{"compound": "Ta3AsP2", "space_group": "Cm", "method": "DFT-PBEsol", "density [g/cm3]": 11.76, "average distance from each atom to its closest neighbor [Å]": 2.522, "a [Å]": 11.86, "b-axis lattice constant [Å]": 3.348, "cell length c [Å]": 10.07, "lattice parameter β (conventional cell) [deg]": 106.3}
{"compound": "cubic Si4GeC3", "space_group": "P-43m", "method": "DFT-PBEsol", "density [g/cm3]": 3.641, "average distance from each atom to its closest neighbor [Å]": 1.991, "a [Å]": 4.654, "mean interatomic distance between germanium and its 4 nearest neighbouring atoms [Å]": 2.204, "mean interatomic distance between carbon and its 4 nearest neighbouring atoms [Å]": 1.960}
{"compound": "Mn4Co3NiAl4Si4", "space_group": "P-43m", "method": "DFT-PBE", "density [g/cm3]": 6.231, "average distance from each atom to its closest neighbor [Å]": 2.428, "a [Å]": 5.646, "mean interatomic distance between cobalt and its 8 nearest neighbouring atoms [Å]": 2.436, "mean interatomic distance between nickel and its 8 nearest neighbouring atoms [Å]": 2.473}
{"compound": "Ta3Hf3Ti2Si8", "space_group": "Pmm2", "method": "DFT-PBE", "density [g/cm3]": 8.828, "average distance from each atom to its closest neighbor [Å]": 2.619, "a [Å]": 3.670, "b-axis lattice constant [Å]": 7.493, "cell length c [Å]": 9.568, "mean interatomic distance between titanium and its 12 nearest neighbouring atoms [Å]": 2.864}